When a (1 1 0)-oriented surface of Pb₃SnSe₃Te (space group P4mm, No. 99) (12.6 Å thin film) is calculated with r²SCAN, the E_vac − E_VBM is 4.1 eV.